Computed values

With r²SCAN, we obtain for a thin film exposing the (0001) face of Mg2CuAl (approximately 13 Å thick, indexed in the ordered unit cell, with Cd on the outermost Mg sites) a mean density of states in a window of roughly ±0.2 eV centred on EF of 0.344 states/eV per atom.